formula  symmetry  case  functional  remark  specific surface energy [J/m²]
orthorhombic strontium silver aluminum selenide (SrAg2AlSe4)  I222  (001) facet, film thickness 3.9 Å  DFT-PBEsol  -  0.44
triclinic Ta10Nb3 intermetallic  P-1  (010) facet, film thickness 5.4 Å  SG4  doubtful: it includes the strain energy of another functional's geometry  3.12
RuRh2  I4/mmm  (001) surface, 22.7 Å film  hybrid DFT (HSE06)  doubtful: it includes the strain energy of another functional's geometry  2.55
tetragonal Sc3Rh2Ag intermetallic  P4/mmm  (110) facet, film thickness 6.8 Å  hybrid DFT (HSE06)  doubtful: it includes the strain energy of another functional's geometry  1.45
monoclinic Zr8N2O3 (110) surface  C2/m  film thickness 5.5 Å  vdW-DF-cx  doubtful: it includes the strain energy of another functional's geometry  2.30
tetragonal Pd8Sn intermetallic  I4/mmm  (110) facet, film thickness 11.7 Å  SevenNet-l3i5 (machine-learned potential)  -  1.37
TaCoAl2  P4/mmm  (110) surface, 8.0 Å film  DFT (LDA)  doubtful: it includes the strain energy of another functional's geometry  2.63
hexagonal BaGa3 intermetallic  P63/mmc  (10-11) facet, film thickness 3.6 Å  DFT-PBEsol  -  0.63